DFT-r2SCAN gives BaCe2MnN4 (Cmcm, #63) an effective electron mass in the a direction of 1.2 m0, an effective electron mass in the c direction of 3.5 m0 and an electron effective mass along b of 3.8 m0.
r2SCAN+rVV10 predicts that Zn5In2Te8 (I-4m2, #119) has an electron effective mass in the ab plane of 0.18 m0 and an effective electron mass in the c direction of 0.19 m0.
r2SCAN+rVV10 predicts that C12H12Br4O2 (C2/c) has an electron m* at 7° relative to the c axis of 3.9 m0, an effective electron mass at 7° to the a* axis of 25 m0 and an electron effective mass along b of 40 m0.
r2SCAN+U+rVV10 predicts that NaVI4 (P-1, #2) has an electron effective mass along a direction 19° from [1−10] of 2.3 m0, an electron effective mass along a direction 2° from [11−1] of 5.9 m0 and an electron effective mass along a direction 20° from [111] of 8.2 m0.
DFT-r2SCAN predicts that CaWON2 (P1) has an electron effective mass in a direction tilted 13 degrees from the a axis of 0.41 m0, an electron effective mass along a direction 15° from [10−1] of 0.64 m0 and an electron effective mass at 15° from the normal to the ac plane of 6.7 m0.
DFT-r2SCAN gives Cs3PmSb2O6 (P-3m1) an electron effective mass in the ab plane of 1.1 m0 and an effective electron mass in the c direction of 9.9 m0.
r2SCAN+rVV10 gives C12H16MgO8 (P2_1/c, #14) an effective electron mass in the c direction of 4.7 m0 and an electron effective mass along b of 8.9 m0.
r2SCAN+U predicts that manganese metastannate (R3c, #161) has an electron effective mass in the ab plane of 0.28 m0 and an effective electron mass in the c direction of 0.29 m0.
r2SCAN+U predicts that BaDyFe4O7 (P2_1, #4) has an electron effective mass along b of 9.8 m0 and an electron effective mass along a direction 14° from [10−1] of 38 m0.
r2SCAN+rVV10 gives Li2NpTe3 (C2/m, #12) an effective electron mass at 17° to the ab-plane normal of 4.7 m0, an electron effective mass in a direction tilted 17 degrees from the a axis of 5.9 m0 and an electron effective mass along b of 9.1 m0.
r2SCAN+U gives Ca2Fe(PO4)2·2H2O (P-1) an electron effective mass along b of 23 m0.
r2SCAN+rVV10 gives RbLaTiSe4 (P2_1/m, #11) an electron effective mass along b of 1.2 m0, an electron m* at 3° relative to the c axis of 3.7 m0 and an effective electron mass at 3° to the a* axis of 13 m0.